compound; case; method; remark; result
interstitial F atom at the coincidence interface formed by the NiAl(110) and Ru(0001) surfaces; one solute atom per 0.93 nm², matched at 8:15 surface cells, rotated by 30°, Ru strained by -0.2% and -2.2%; r2SCAN meta-GGA; "this method missed its lab check; an idealized interface, with no sites tried inside the Ru; the conductor would break within itself first"; "Rice-Wang change in the work of separation per solute atom (negative if embrittling) (solute on the NiAl fracture surface) -2.98 eV; change in the work of separation per area (solute on the NiAl fracture surface) -0.51 J/m²"
amorphous Ga2O3; "O atom (bonded to 3 Ga; 2.91 Å from the defect) at an O vacancy holding one H (charge -1; as H on metal; the missing O was bonded to 3 Ga; nearest metals Ga at 1.7 Å, Ga at 1.8 Å, Ga at 2.5 Å, Ga at 3.0 Å and Ga at 3.7 Å)"; r2SCAN meta-GGA; "such values missed their lab check; a learned potential made the glass; metals trap two of the electrons, and in HSE06 such forms are almost never as stable as charge +1"; "quadrupole coupling C_Q of ¹⁷O 6.36 MHz; field-gradient asymmetry η 0.13"
single substitutional Hf impurity in the surface plane of Ti(0001); -; rev-vdW-DF2; "this method missed its lab check on pure metals; magnetic, but relaxed without spin"; substitution energy (Hf taken from solid Hf, Ti returned to solid Ti) 0.01 eV
gaseous CHF2CHF2⁻; doublet, in loosely held pieces, anion of: 1,1,2,2-tetrafluoroethane; ωB97X-D3(BJ); the ion is at best metastable; "least positive Hirshfeld charge on one F atom -0.66 e; most positive Hirshfeld charge on one F atom -0.12 e; lowest Hirshfeld spin population on one F atom 0.00; highest Hirshfeld spin population on one F atom 0.11"